[Ru(H2O)6]³⁺(aq) + C4H4O4²⁻(aq) ⇌ [Ru(C4H5O4)(OH)(H2O)4]⁺(aq) + H2O, ligand, in any protonation state: succinate by PBE0-D3(BJ)/SMD//B3LYP-D4 with no outer waters (remark: the same calculation in ωB97M-V/SMD missed its lab check; the method's mean absolute error on like measurements is 8.8 log units) => log K for binding at 25 °C 28.5
reaction [AlCl(H2O)5]²⁺(aq) + Cl⁻(aq) ⇌ [AlCl2(H2O)4]⁺(aq) + H2O by LC-ωPBE-D3(BJ)/SMD//B3LYP-D4 with no outer waters (remark: the same calculation in ωB97M-V/SMD missed its lab check; the method's mean absolute error on like measurements is 8.8 log units; a structure keeps a stray imaginary mode) => log K for binding at 25 °C 7.1